DD-PBE0 on HSE06 geometries predicts that Zn on Al's site next to interstitial H in wurtzite AlN [P63mc] (charge +1, spin 1/2, about Cs symmetry, nucleus: Al with 4 N at 1.86 to 1.94 Å, 1.94 Å from the atom with the most spin) has a quadrupole coupling eQVzz/h of ²⁷Al of 7.88 MHz and a net spin on the atom (in its Voronoi cell) of 0.000 electrons.
DD-PBE0 on HSE06 geometries predicts that a C(Al)-Cl(O) pair in sapphire (Al2O3) (charge +1, spin 1/2, about C1 symmetry, nucleus: Al with 6 O at 1.83 to 1.97 Å, 2.71 Å from the atom with the most spin) has a quadrupole coupling eQVzz/h of ²⁷Al of 2.15 MHz and a net spin on the atom (in its Voronoi cell) of 0.010 electrons.